Compound & Symmetry & System & Functional & Remark & Result \\
\hline
Ir1 Si1 & Pnma, orthorhombic & Fᵢ migration, in its stable configuration F displaces Si and occupies its site, at the highest-energy transition state for 3D diffusion, F coordinated by 2 Si and 3 Ir & r2SCAN & - & net Bader charge of fluorine -0.84 e; Bader atomic volume of fluorine 8.6 Å3 \\
2×1-reconstructed Ge(100) slab with both atoms of every dimer singly H-terminated & - & F atom (in ClFH; bonded to Cl) of reacted ClF3 (split into ClF (on H) and 2 × F (on Ge)), areal coverage of 0.78 per square nanometer & r²SCAN on r²SCAN+rVV10 geometries & other products may be lower & ground-state partial charge on F from Bader analysis -0.49 e \\